Computed values

[PBEsol on r2SCAN geometries] chlorinated monoclinic HfO2(-111), with 2.3 terminal Cl and 6.9 bridging Cl per nm², recoil ejection of O from the surface, kick along the outward normal to the O atom, which has 3 O-Hf bonds to the surface and lies 2.20 Å below the highest atom, 1.31 nm² cell at 0 K (remark: not checked against measurements): single-point removal energy of neutral O with no geometry optimization = 9.50 eV